DFT results

PBEsol predicts that ordered ScPtGa1.5Al0.5(010) surface (space group Cm, No. 8) (4.2 Å slab) has a surface energy of 1.7 J/m^2.

vdW-DF3-opt1 gives MgO4Se(100) surface (space group I-4, No. 82) (10.8 Å slab) (remark: doubtful: it includes the strain energy of another functional's geometry) a surface energy of 0.4 J/m^2.

HISS gives the (100) surface of CrB (space group Cmcm) (4.3 Å film) (remark: doubtful: it includes the strain energy of another functional's geometry) a surface energy of 4.7 J/m^2.

HSE06 predicts that CuLaS2(100) surface (space group Pnma, No. 62) (7.2 Å slab) has a surface energy of 0.5 J/m^2.

r²SCAN gives Co3RhRu3(11-20) surface (space group R3m, No. 160) (3.9 Å slab) (remark: doubtful) a surface energy of 2.6 J/m^2.

LDA gives C2TiZr2(010) surface (space group C2/m, No. 12) (9.3 Å slab) (remark: doubtful: it includes the strain energy of another functional's geometry) a surface energy of 2.0 J/m^2.

HSEsol predicts that Al3Y3Zn2(110) surface (space group Cmcm, No. 63) (8.1 Å slab) (remark: doubtful: it includes the strain energy of another functional's geometry) has a surface energy of 1.5 J/m^2.

LDA gives Co2CsP2(100) surface (space group I4/mmm, No. 139) (3.6 Å slab) (remark: doubtful: it includes the strain energy of another functional's geometry) a surface energy of 1.3 J/m^2.